Calculated properties

According to r2SCAN+rVV10, clean amorphous HfO₂ with adsorbed SiCl₄ (molecular adsorption, coverage 0.84 nm⁻²) (remark: one small patch, and a learned potential made the glass; at best metastable, as a reacted form is lower in r2SCAN+rVV10) has a d_min(Cl_ads-Hf_surf) of 2.66 Å, a d_min(Si_ads-O_surf) of 1.70 Å and a maximum change in Si–Cl bond length upon adsorption of 0.227 Å.
At the DFT-r2SCAN level, a F-for-O substitution neighboring a N-for-O substitution in monoclinic ZnGaInO₄ in P2/m (Ga and Zn ordered in rows, charge 0, C1 symmetry, atom: the defect's F, with 1 Ga and 2 Zn as neighbours) shows an Einstein frequency along the stiffest axis (all other atoms fixed) of 416 cm⁻¹, a middle principal Einstein frequency of the atom with the rest of the lattice held fixed of 287 cm⁻¹ and a single-atom vibrational frequency in the softest direction with all other atoms frozen of 251 cm⁻¹.
According to DFT-PBEsol, wurtzite AlN with Mg on 12.5% of the cation sites and Si on 12.5% of the cation sites (stress-free, one quasi-random Al36Mg6Si6N48 cell) has a static dielectric constant perpendicular to c at fixed strain of 8.60 and a static dielectric tensor component ε33 at fixed strain of 10.06.
At the r2SCAN+rVV10 level, one W atom on a free-standing graphene monolayer with a divacancy and 4 substitutional O at its rim (at the relaxed adatom position) shows a net atomic charge of W from Bader analysis of 1.48 e, a Hirshfeld spin population of W, N↑ − N↓ of 2.28 Bohr magnetons, a total magnetic moment of 4 Bohr magnetons, a nearest-neighbour W–O distance of 1.93 Å and a nearest-neighbour W–C distance of 1.98 Å.
At the DFT-r2SCAN level, a H interstitial defect in Ge-I (at the measured lattice, charge +1, atom: Ge with 1 H at 1.65 Å and 3 Ge at 2.43 Å, 1.7 Å from the defect) shows a QTAIM atomic charge of Ge in the ground state of 0.20 e and a change in Ge Bader charge relative to the perfect crystal of 0.20 e.
According to r2SCAN+rVV10//rev-vdW-DF2, SiCl₃I* on Si-terminated TiSi₂(021) (C49 phase, cell with a < c < b) (remark: the same calculation in rev-vdW-DF2 missed its lab check on binding energies) has a harmonic ΔG_ads at 200 °C, 10 Pa of 0.85 eV, a harmonic ΔG_ads at 300 °C, 10 Pa of 1.10 eV and a harmonic ΔG_ads at 400 °C, 10 Pa of 1.35 eV.
At the transition-state theory on ωB97M-V//r2SCAN+rVV10 level, the reaction O-H* + O-InMe2* → (O)2InMe* + CH4 (later ligand exchange; following O-H* + InMe3 → O-InMe2* + CH4; the grafted In is bonded to one O and one OH of the surface) on α-Al₂O₃(0001), hydroxylated, 15.3 bridging OH groups/nm² (surface supercell of 1.37 nm²) (remark: r2SCAN+rVV10 missed its lab check on barriers) shows a base-10 logarithm of the barrier-crossing rate constant in s⁻¹ at 100 °C of -0.4, a base-10 logarithm of the barrier-crossing rate constant in s⁻¹ at 200 °C of 2.4, a base-10 logarithm of the barrier-crossing rate constant in s⁻¹ at 300 °C of 4.2 and a base-10 logarithm of the barrier-crossing rate constant in s⁻¹ at 400 °C of 5.5.
According to scalar-relativistic r2SCAN, the C–Zr pair (neutral atoms, isolated) (lowest-lying electronic state obtained) has a highest occupied orbital eigenvalue εH at 0.4 Å of -3.11 eV, a highest occupied orbital eigenvalue εH at 0.45 Å of -2.65 eV, a highest occupied orbital eigenvalue εH at 0.5 Å of -2.37 eV, a highest occupied orbital eigenvalue εH at 0.6 Å of -1.92 eV, a highest occupied orbital eigenvalue εH at 0.7 Å of -3.02 eV and a highest occupied orbital eigenvalue εH at 0.8 Å of -3.11 eV.
At the r2SCAN+rVV10//rev-vdW-DF2 level, Al(C₂H₅)₃Cl(a) → Al(C₂H₅)₂Cl(a) + C₂H₅(a), NiAl(110), Al/Ni termination (remark: this method puts whole depositions too far uphill) shows a reaction energy with each species adsorbed separately of -0.43 eV.
According to r2SCAN+rVV10//rev-vdW-DF2, the reaction Ta(NH2)Br3* → TaBr3* + NH2* on N-terminated ε-TaN(10-11) (remark: this method puts whole depositions too far uphill) has a reaction energy with each species adsorbed separately of -0.57 eV.
According to rev-vdW-DF2, H₂O on the Si-terminated IrSi(011) surface (axes b < a < c) (remark: this method missed its lab check on binding energies) has a harmonic ΔG_ads at 200 °C, 10 Pa of 0.39 eV, a harmonic ΔG_ads at 300 °C, 10 Pa of 0.61 eV and a harmonic ΔG_ads at 400 °C, 10 Pa of 0.83 eV.
At the ωB97M-V/SMD//B3LYP-D4 level, Si–N bond cleavage in SiF₃-NHSiH₃ (a silicon nitride cluster model) by HF₂⁻ with NH₄⁺ in aqueous solution (3 extra explicit H2O, [preassociated etchant] = 1 M, associative mechanism) (remark: this method missed its lab check) shows an electronic energy of the product complex relative to the isolated reactants of -154.1 kJ mol⁻¹.
According to DFT-r2SCAN, La on Be's site in wurtzite BeO in P63mc (remark: this charge state isn't settled; may be far off, from a poor partition) has a net atomic charge of La from Bader analysis, defect charge state 0 of 1.48 e, a net atomic charge of La from Bader analysis, defect charge state -1 of 1.59 e, a net atomic charge of La from Bader analysis, defect charge state -2 of 1.06 e and a net atomic charge of La from Bader analysis, defect charge state -3 of 1.02 e.
At the DD-PBE0 on HSE06 geometries level, a substitutional Ge dopant neighboring a substitutional N dopant in diamond cubic Si (charge 0, spin 1/2, about C3v symmetry, nucleus: Si with 4 Si at 2.35 to 2.36 Å, 7.6 Å from the atom with the most spin, mean of 3 alike) (remark: sensitive to the k-mesh; the isotropic part lacks core polarization) shows a ²⁹Si a_iso of -6.74 MHz and a ²⁹Si anisotropic HFCC A_aniso (A∥ = A_iso + 2A_aniso) of -0.78 MHz.
At the ωB97M(2)//PBE0-D3(BJ) level, the gas-phase reaction InH3(NH3) → InH3 + NH3 (remark: this method missed its lab check) shows a BDE at 298 K of 74.2 kJ mol⁻¹.
According to PBEsol on r2SCAN geometries, Ag solute in cubic Ta in Im3̄m (remark: the same calculation in r2SCAN missed its lab check) has an equilibrium activation enthalpy of interstitial diffusion, with its most stable site as the zero of energy of 4.89 eV.
At the DFT-r2SCAN level, orthorhombic NiSi in Pnma (MnP structure with b < a < c, sheared on the (001) plane in the [010] direction, remaining stresses relaxed to zero) shows a length of the most stretched Ni–Ni bond at 10.5% shear strain of 2.995 Å, a length of the most stretched Ni–Ni bond at 10.9% shear strain of 3.021 Å, a length of the most stretched Ni–Ni bond at 11.4% shear strain of 3.051 Å, a length of the most stretched Ni–Ni bond at 12.2% shear strain of 3.118 Å and a length of the most stretched Ni–Ni bond at 14% shear strain of 3.190 Å.
According to B2GP-PLYP-D3(BJ)//ωB97X-D3(BJ), dissociative ionization of gas-phase CHClBrI by electron impact to give CHClI⁺ + Br + 2e⁻ (remark: this method's mean absolute error is over its lab check's limit) has a thermochemical onset at 0 K of 10.40 eV.
According to r2SCAN+rVV10, the band of the Ge-H stretch of GeH bonded to Ge and two Si (one mode per cell) at the reacting site before the step Si-H* + MoO2Cl2 → Si-MoO2Cl* + HCl on hydrogen-terminated Si₀.₅Ge₀.₅(100) (2×1 reconstruction, one hydrogen atom at each end of every dimer) (simulation cell of 1.2 nm²) (remark: not checked against measurements; this method's intensities are noisy on Si and Ge, and weak ones by twofold or more; one random arrangement of the alloy) has a per-cell infrared absorption intensity for light polarized normal to the surface of 18 km/mol.
According to r2SCAN+rVV10, the etch step (*N)2(*NH)SiF + HF(g) → (*N)2SiF2···*NH2 (HF adding across the Si-N back bond (to *NH); biaxially strained by -4%) on β-Si₃N₄(0001) surface with 6.0 NH₂ groups and 6.0 NH groups per nm² (in-plane cell area of 1.38 nm²) has an E_HOMO − E_vac of the slab before reaction of -4.30 eV, a vacuum-referenced lowest unoccupied eigenvalue of the slab prior to the step of -0.59 eV and a change in outward dipole moment per cell from the initial surface to the transition state of -0.20 e Å.
At the optB88-vdW//rev-vdW-DF2 level, the (001) surface plane of orthorhombic HfSi in Pnma (outer planes as cut: Si/Hf/Hf/Si at depths of 0.0/0.1/1.4/1.5 Å, axes: 6.9 × 3.8 × 5.2 Å) (remark: not checked against measurements) shows an E_surf of 2.42 J/m².
At the ωB97M-V/SMD//B3LYP-D4 with no outer waters level, the reaction [Ga(H₂O)₆]³⁺ + CH₃S⁻ ⇌ [Ga(CH₃S)(H₂O)₅]²⁺ + H₂O in aqueous solution (ligand, in any protonation state: methanethiolate) (remark: this method missed its lab check; the method's mean absolute error on like measurements is 8.1 log units) shows a log10 of the association constant at 25 °C of 21.6 and a ΔG°_rxn(25 °C) of -123.5 kJ mol⁻¹.
According to r2SCAN+rVV10, one Cs adatom on free-standing monolayer h-BN with a four-atom hole (one N and its three neighbours) whose 6 rim atoms are replaced by O (at the saddle point for penetration through the sheet) has a perpendicular distance from the mid-plane of the sheet of 0.05 Å, a net atomic charge of Cs from Bader analysis of 0.70 e, a Hirshfeld spin population of Cs, N↑ − N↓ of 0.33 Bohr magnetons, a total magnetic moment of 1 Bohr magnetons, a nearest-neighbour Cs–O distance of 2.67 Å and a nearest-neighbour Cs–B distance of 3.05 Å.
According to rev-vdW-DF2, Al/Ir-terminated IrAl(110) with an adlayer of Ir atoms (A = 1.02 nm²) (remark: lies above a mixture of thinner and denser layers in rev-vdW-DF2) has a φ (coverage 9.8 nm⁻²) of 5.43 eV, an adsorbate Bader charge, averaged over the adlayer, at 9.8 adsorbates/nm² of -0.49 e, a φ (coverage 11.7 nm⁻²) of 5.48 eV, an adsorbate Bader charge, averaged over the adlayer, at 11.7 adsorbates/nm² of -0.44 e, a φ (coverage 13.7 nm⁻²) of 5.45 eV and an adsorbate Bader charge, averaged over the adlayer, at 13.7 adsorbates/nm² of -0.43 e.
At the B2GP-PLYP-D3(BJ)//ωB97X-D3(BJ) level, dissociative ionization of gas-phase CuI₂ by electron impact to give CuI⁺ + I + 2e⁻ (remark: not checked against measurements; the double hybrid and the other functionals disagree; includes a large, rough spin-orbit shift) shows a thermochemical onset at 0 K of 9.49 eV.
According to HSE06-D3//r2SCAN+rVV10, MeOH adsorbed on fluorinated β-Ga2O3(010), with 2.9 terminal F and 8.7 bridging F per nm² (molecular adsorption, coverage 0.73 nm⁻²) (remark: not checked against measurements; the surface is metastable, as it has a lower form) has a ΔE_ads (negative means binding) of -1.70 eV.
According to r2SCAN on r2SCAN+rVV10 geometries, a Cl atom (bonded to 3 W of the surface) of the adsorbed product of the step SiH2Cl2 → SiH2Cl* + Cl* on bare W(110) slab (adsorbed at an areal density of 0.88/nm²) (remark: the product may have lower forms) has a Q_Bader of Cl (ground state) of -0.63 e, a Bader charge of Cl with the core hole (hole charge included) of -0.12 e and an adsorbate's uptake of Bader electrons in response to core ionisation (overstates the charge transfer) of 0.52.
At the r2SCAN+rVV10//rev-vdW-DF2 level, CH₃OH adsorbed on Al-terminated theta-CuAl₂(001) (remark: the same calculation in rev-vdW-DF2 missed its lab check) shows a binding energy to the surface (negative if bound) of -0.90 eV and a reaction energy to form it from the gases CH₄, H₂O and H₂ of 0.38 eV.
At the ωB97M-V//r2SCAN+rVV10 level, the etch step (*O)2SiF2 + HF(g) + HF(g) → (*O)SiF3 + *OH + HF(g) (HF breaking the Si-O back bond, with a second HF as the proton's relay) on α-quartz SiO₂(0001) with 9.7 Q2 silanols (OH groups) per nm² (cell area 1.44 nm²) (remark: r2SCAN+rVV10 missed its lab check on barriers; a higher saddle may lie on the way; the saddle covers only a later part of the step; the saddle covers only part of the step) shows an Ea,rev (from the adsorbed products) of 0.70 eV.
According to DFT-HSE06, a vacancy of Ga in wurtzite GaN in P63mc (charge -1, spin 1, about Cs symmetry, nucleus: Ga with 4 N at 1.87 to 2.01 Å, 4.68 Å from the atom with the most spin) (remark: the isotropic part lacks core polarization) has a gallium-69 hyperfine parameter along the principal axis of weakest coupling of -4.91 MHz, an intermediate-magnitude principal value of the ⁶⁹Ga hyperfine tensor of -6.07 MHz and a gallium-69 hyperfine parameter along the principal axis of strongest coupling of -6.45 MHz.
At the DFT-r2SCAN level, interstitial H in amorphous In-Ga-Zn oxide (In:Ga:Zn = 2:1:1) (charge +1, as a hydroxyl whose O is bonded to In at 2.12 Å, In at 2.12 Å, with the next O 2.12 Å from H) (remark: a learned potential made the glass; this method's wavenumbers just missed their lab check) shows a harmonic O-H stretching frequency of 3727 cm⁻¹, a length of the O–H bond of 0.966 Å and a QB(H) of 0.57 e.
At the HSE06 on r2SCAN geometries level, an O atom (bonded to 3 In and 1 Ga; 3.14 Å from the defect) at an O vacancy (charge 0; the missing O was bonded to 3 In and 1 Zn; nearest metals In at 1.7 Å, In at 1.8 Å, In at 2.7 Å, Zn at 2.7 Å and In at 3.6 Å) in a-In–Ga–Zn–O with cation ratio In:Ga:Zn = 5:1:3 (remark: such values missed their lab check; a learned potential made the glass) shows a nuclear quadrupole coupling constant C_Q of ¹⁷O of -1.79 MHz.